Task: estimate the HSE06 result for H in an interstitial position next to substitutional Si on the B site in h-BN (at the measured lattice, charge +1, spin 1/2, about Cs symmetry, nucleus: N with 3 B at 1.45 to 1.46 Å, 2.84 Å from the atom with the most spin) (remark: this charge is never the stable one).
Answer: net p spin on the atom (in its PAW sphere) 0.062 electrons